First-principles data

According to r²SCAN on HSE06 geometries, a gallium-for-phosphorus substitution (GaP) in ZB indium monophosphide (charge 0, spin 1, about C3v symmetry, nucleus: In with 4 P at 2.56 Å, 4.92 Å from the atom with the most spin, mean of 3 alike) (remark: the ground state is unsure; the isotropic part lacks core polarization; in a test radical the isotropic part was over 25% off the all-electron value) has an A_iso(¹¹⁵In) of -12.9 MHz and a ¹¹⁵In dipolar hyperfine coupling T (A∥ = A_iso + 2T) of -0.56 MHz.
At the ωB97X-D3(BJ) level, the gas-phase formation of RhHF5 and GeH3F from RhF6 and GeH4 via ligand exchange shows a length of the first reactant's rhodium–fluorine bond undergoing reaction of 1.81 angstrom, a Rh-F Mayer BO (reacting bond, reactant 1) of 0.90, a q(Rh) (Hirshfeld, reactant 1) of 1.05 e, an internuclear distance of the reacting Ge–H bond in the second reactant of 1.53 angstrom, a second-reactant Mayer bond order for the Ge–H bond that undergoes reaction of 0.96 and a Hirshfeld (stockholder) charge of germanium in the second reactant of 0.24 e.
At the ωB97M-V//ωB97X-D3(BJ) level, the protonolysis reaction BBr3(g) + CH3C(O)OH(g) → BBr2OC(CH3)(O)(g) + HBr(g) shows a 298 K reaction enthalpy of -31.0 kJ mol⁻¹, a reaction free energy ΔG at 100 °C and 1 bar of -27.4 kJ mol⁻¹, a reaction free energy ΔG at 200 °C and 1 bar of -26.1 kJ mol⁻¹, a reaction free energy ΔG at 300 °C and 1 bar of -24.8 kJ mol⁻¹ and a reaction free energy ΔG at 400 °C and 1 bar of -23.6 kJ mol⁻¹.
At the PBEsol level, the band of the Si-H stretch of SiH2 bonded to two O (the higher in wavenumber of 2 such; one mode per cell) at the reacting site after the step O-H* + O-SiH2(NHtBu)* → (O)2SiH2* + tBuNH2 (earlier: SiH2(NHtBu)2 binds at O-H and loses NHtBu as tBuNH2) on amorphous InGaZnO4 with 6.9 OH per nm² (1.2 nm² cell) (remark: such values missed their lab check in r2SCAN+rVV10; one small patch, and a learned potential made the glass; the product may have lower forms) shows a harmonic vibrational frequency of 2142 cm^-1.
According to r2SCAN, an In atom (with a share of the trapped electrons; neighbours O at 2.08, 2.25 and 2.37 Å; nearest metal Zn at 2.81 Å; 2.73 Å from the defect) at interstitial H (charge -1; as a hydroxyl; nearest metals In at 2.3 Å, Zn at 2.5 Å, In at 2.5 Å, In at 2.7 Å and Zn at 3.0 Å) in amorphous In-Ga-Zn oxide (In:Ga:Zn = 5:1:3) (remark: not checked against measurements; a learned potential made the glass; metals trap two of the electrons, and in HSE06 such forms are almost never as stable as charge +1; includes a lasting rearrangement of the glass; without the cell's charged background, about 0.2 eV higher per unit of positive charge; with the core hole its sign may differ) has an In 1s XPS binding energy shift (initial-state approximation) referenced to the mean of all In sites in the defect-free film of 0.56 eV and an initial-state In 1s core-level binding energy shift relative to the same atom in the defect-free structure of 0.27 eV.
According to LAK ΔSCF on r²SCAN geometries, an O atom (neighbours In at 2.07 Å (which has 5 O), In at 2.13 Å (5 O), In at 2.17 Å (5 O), In at 2.42 Å (6 O); 3.99 Å from the defect) at an O vacancy (charge +2; the missing O was bonded to 2 In and 1 Zn; nearest metals Zn at 1.5 Å, In at 2.1 Å, Zn at 2.7 Å, In at 2.9 Å and Zn at 3.1 Å) in amorphous In-Zn-O with In:Zn = 2:1 (remark: not checked against measurements; a learned potential made the glass; without the cell's charged background, about 0.2 eV higher per unit of positive charge) has a ΔBE(O 1s) relative to the O mean in the defect-free film of -0.21 eV.
According to ωB97M-V/SMD//B3LYP-D4 with 12 explicit outer waters plus a DLPNO-CCSD(T) correction found without them, the ligand-exchange equilibrium [Sn(NH3)(H2O)4]²⁺ + NH3 ⇌ [Sn(NH3)2(H2O)2]²⁺ + 2 H2O in water (remark: the same calculation in ωB97M-V/SMD missed its lab check; the method's mean absolute error on like measurements is 2.3 log units) has a log stability constant (log₁₀ K) at 25 °C of 5.3.
According to r²SCAN+rVV10, the reaction F* + H* → HF(g) (recombinative desorption) at facing atoms of two dimer rows (Si-F and Si-H) on otherwise H-covered Si(001)-2×1 (2.36 nm² cell) has a TS bond length of the new F-H bond of 1.04 angstrom, a TS bond length of the scissile Si-H bond of 2.15 angstrom and a TS bond length of the scissile Si-F bond of 2.26 angstrom.
According to PBEsol on HSE06 geometries, C on O's site next to Ga on Zr's site in monoclinic ZrO2 (P21/c) (charge 0, spin 1/2, on the O site with 3 Zr at a mean 2.09 Å, about C1 symmetry, nucleus: Zr with 7 O at 2.04 to 2.35 Å, 3.32 Å from the atom with the most spin) (remark: this charge is never the stable one) has an e²qQ/h (⁹¹Zr) of 33.3 MHz and a net spin within the atom's Voronoi cell of 0.015 electrons.
According to r2SCAN, substitutional tungsten (W_Ga) with additional fluorine near the a-HfO2/a-InGaZnO4 heterointerface (d_int = 6.1 Å (in a-InGaZnO4, from interface #1)) (remark: one site in one model; includes a wider rearrangement of the stack; an unsure charge correction; not checked against measurements) has an E_bind (> 0 if bound) relative to interstitial F 5.0 Å into amorphous InGaZnO4, E_F at VBM (a-InGaZnO4) of -0.03 eV, an E_b(F) referenced to F interstitial 5.0 Å inside a-InGaZnO4, bound > 0, E_F = midgap of a-InGaZnO4 of -0.03 eV and a fluorine binding energy with respect to interstitial F 5.0 Å into amorphous InGaZnO4 (positive = bound), Fermi level at the conduction-band minimum of amorphous InGaZnO4 of -0.03 eV.
According to rev-vdW-DF2//r²SCAN+rVV10, monolayer H-terminated Ge(111) (one H per top Ge atom) after adsorbing 0.8 HCl molecules per nm² (in-plane supercell area: 1.25 nm2) (remark: a rebuilt layer, which a real surface needn't reach; r2SCAN+rVV10 missed its lab check on level shifts) has a vacuum potential energy step change from the unmodified surface, relative to the deep-slab potential of 0.50 eV.
According to PBEsol ΔSCF on r²SCAN+rVV10 geometries, a Cl atom (bonded to 3 W of the surface) of the adsorbed product of the step MoO2Cl2 → MoO2Cl* + Cl* on W(110)-(2×1) with 0.5 ML of O in threefold hollow sites (coverage 0.88 × 10¹⁴ cm⁻²) (remark: its lab check passed, but had no case like this; the product may have lower forms) has a Cl 2p3/2 core-level binding energy relative to E_F (calibrated against one experimental peak) of 199.28 eV.